hybrid DFT (HSE06) predicts that C on B's site next to S on N's site in BN (space group F-43m) (charge +1, spin 1/2, about C3v symmetry, nucleus: B with 3 N at 1.53 to 1.54 Å and 1 S at 1.77 Å, 3.08 Å from the atom with the most spin, mean of 3 alike) (remark: in a test radical the isotropic part was over 25% off the all-electron value) has an isotropic component of the boron-11 hyperfine interaction of -6.75 MHz and a ¹¹B anisotropic hyperfine constant b (A∥ = a + 2b) of -0.47 MHz.